Computed values

Ru(η5-C5H5)2 adsorbed on clean Cu(100), molecular adsorption, coverage 0.99 nm⁻²
functional: rev-vdW-DF2
remark: partly dissociated, with a bond stretched by over 18%
shortest bond from adsorbate Ru to surface Cu: 2.58 Å